Simulation summary

compound  space group  system  theory  remark  surface formation energy [J m⁻²]
As1 Be1 P1 Si1 (102)  I2$_1$2$_1$2$_1$  -  DFT-r2SCAN  -  1.1
Ga1 La1 O6 Te1 (10$\bar{1}$0)  P312  -  DFT-r2SCAN  -  1.2
MAX-phase Hf$_2$SnN (20$\bar{2}$3)  -  -  DFT-r2SCAN  -  1.4
wurtzite CdS (11$\bar{2}$0)  -  -  DFT-r2SCAN  -  0.4
Sr3W2O9  C2/c  (001) surface  DFT-r2SCAN  -  0.6
GaTaBr8  Cmcm  (110) surface  DFT-r2SCAN  -  0.0
AgGa2AsSe2  I-4m2  (001) surface  r²SCAN+rVV10  may be polar  1.1
Br4 Sr1 Zn1 (103)  I4$_1$/a  -  DFT-r2SCAN  -  0.2
Ge1 O4 Sr2 (001)  P2$_1$/c  -  DFT-r2SCAN  -  0.8
Heusler Co$_2$MnSn (110)  -  -  DFT-r2SCAN  -  1.8
Al1 Fe1 Nb6 (110)  Pm$\bar{3}$  -  DFT-r2SCAN  -  2.6
B1 Pt3 Zn1 (130)  Cmcm  -  DFT-r2SCAN  -  1.2
Al7 La2 (10$\bar{1}$1)  P$\bar{3}$m1  -  DFT-r2SCAN  -  1.0
Al2 O7 Ra4 (010)  P2$_1$/c  -  DFT-r2SCAN  -  0.7
Na1 Nb1 O3 (11$\bar{2}$6)  R$\bar{3}$c  -  DFT-r2SCAN  -  1.1
C8 Ta1 Ti7 (100)  Fm$\bar{3}$m  -  DFT-r2SCAN  -  1.8
Cd2 Mg1 S1 Se2 (010)  Cmc2$_1$  -  DFT-r2SCAN  -  0.4
alpha-ZnSO$_4$ (110)  -  -  DFT-r2SCAN  -  0.5
Cd1 O3 Zn2 (010)  Cc  -  DFT-r2SCAN  -  1.1
Ba1 Hg2 Sn2 (310)  C2/m  -  DFT-r2SCAN  -  0.5
In2AsP  I-42d  (102) surface  r²SCAN+rVV10  -  0.8
Bi1 Lu1 O6 Sr2 (11$\bar{3}$)  P2$_1$/c  -  r²SCAN+rVV10  -  1.5
tetradymite-type Sb$_2$Te$_2$Se (0001)  -  -  r²SCAN+rVV10  -  0.2
α-PbO2-type SnO$_2$ (010)  Pbcn  -  DFT-r2SCAN  -  1.6
Be3 Ta2 Zn1 (11$\bar{2}$0)  R$\bar{3}$m  -  r²SCAN+rVV10  -  3.0
Ag2SO3  P21/c  (11-2) surface  r²SCAN+rVV10  -  0.5
In4 Sb3 Se1 (001)  I4/mmm  a different cut  r²SCAN+rVV10  -  0.7
Ag1 La1 Te2 (011)  P2$_1$/c  -  DFT-r2SCAN  -  0.4
Mo3 N1 Zn2 (110)  P4$_1$32  -  DFT-r2SCAN  -  2.3
Sc2MgO  P63/mmc  (10-11) surface  DFT-r2SCAN  -  1.2
NiAs-type PdSb (10$\bar{1}$0)  -  -  DFT-PBEsol  -  0.8
CdZn3Au2Ga2S8  P1  (03-2) surface  DFT-r2SCAN  -  0.3